AsTeSe3 [P2_1/m, No. 11]
functional: HSE06+SOC
undoped Seebeck coefficient (300 K): 3 μV/K
undoped Seebeck coefficient (600 K): 5 μV/K
undoped Seebeck coefficient (900 K): 6 μV/K

MgGa2Se2S2 [R-3m]
functional: r2SCAN+SOC
undoped Seebeck coefficient (900 K): -869 μV/K

tr6-CaGe2
functional: HSE06+SOC
undoped Seebeck coefficient (c, 900 K): 2 μV/K

tetragonal CdP2
functional: r2SCAN+SOC
undoped Seebeck coefficient (c, 900 K): 263 μV/K

Bi8Te9 [R-3m]
functional: HSE06+SOC
undoped Seebeck coefficient (c, 300 K): -36 μV/K
undoped Seebeck coefficient (c, 600 K): -60 μV/K

BaPt2S3 [P41212]
functional: r2SCAN+SOC
remark: The undoped crystal's own electrons and holes change the coefficient by 10 μV/K or more up to 10¹⁸ per cm³ at 900 K, and the second set's often at heavier doping and lower temperature too. Those values hang on the gap, and on giving electrons and holes the same relaxation time. r2SCAN usually makes a gap too narrow
undoped Seebeck coefficient (a, 900 K): -41 μV/K

BaRh2Si9 [C2/c, No. 15]
functional: HSE06+SOC
undoped Seebeck coefficient (900 K): 88 μV/K

KYTe2 [R-3m, No. 166]
functional: r2SCAN+SOC
undoped Seebeck coefficient (a, 600 K): 146 μV/K
undoped Seebeck coefficient (c, 600 K): -769 μV/K

GeSi2S6 [C2/c, No. 15]
functional: r2SCAN+SOC
undoped Seebeck coefficient (best conducting, 900 K): -562 μV/K
undoped Seebeck coefficient (second, 900 K): 213 μV/K
undoped Seebeck coefficient (third, 900 K): -651 μV/K

SrSnS2 [P2_1/c, No. 14]
functional: HSE06+SOC
undoped Seebeck coefficient (900 K): -48 μV/K

InSbTe2 [R3m, No. 160]
functional: HSE06+SOC
undoped Seebeck coefficient (300 K): -9 μV/K
undoped Seebeck coefficient (600 K): 9 μV/K
undoped Seebeck coefficient (900 K): 3 μV/K

Ca3Ge2As4 [P2_1/c, No. 14]
functional: HSE06 hybrid DFT
undoped Seebeck coefficient (second, 900 K): -36 μV/K
undoped Seebeck coefficient (third, 600 K): 507 μV/K

CsAg3Se2 [C2/m, No. 12]
functional: HSE06+SOC
undoped Seebeck coefficient (best conducting, 600 K): 50 μV/K

CuAlHfS4 [Imma, No. 74]
functional: HSE06+SOC
undoped Seebeck coefficient (a, 600 K): -480 μV/K
undoped Seebeck coefficient (a, 900 K): -314 μV/K
undoped Seebeck coefficient (b, 600 K): -307 μV/K
undoped Seebeck coefficient (b, 900 K): -196 μV/K
undoped Seebeck coefficient (c, 600 K): 9 μV/K
undoped Seebeck coefficient (c, 900 K): 89 μV/K

Ca3C3Se [P-6m2]
functional: HSE06+SOC
undoped Seebeck coefficient (900 K): 32 μV/K

tetradymite-type Sb2Te2Se [R-3m]
functional: r2SCAN+SOC
remark: The undoped crystal's own electrons and holes change the coefficient by 10 μV/K or more up to 10¹⁸ per cm³ at 300 K, up to 10¹⁹ at 600 K and up to 10²⁰ at 900 K, and the second set's often at heavier doping and lower temperature too. Those values hang on the gap, and on giving electrons and holes the same relaxation time. r2SCAN usually makes a gap too narrow. HSE06 gives these bands a gap of 0.03 eV
undoped Seebeck coefficient (a, 600 K): -35 μV/K
undoped Seebeck coefficient (a, 900 K): -18 μV/K